Simulation summary

r2SCAN+rVV10 gives the reaction SiH2Cl2(g) → SiH2Cl* + Cl* (dissociative adsorption; the two halves go to facing atoms of two dimer rows) at whichever two nearby dimer atoms give the lowest path (bare Si and bare Si) on clean Si(001)-2×1, strained by +3.0% in its plane (2.51 nm² cell) (remark: a bare dimer is flat rather than buckled in some state; on this stretched face a flat dimer may be lower) a Si-Si internuclear distance across the new bond in the optimized product structure of 2.34 Å and a new Cl-Si bond length in the product of 2.08 Å.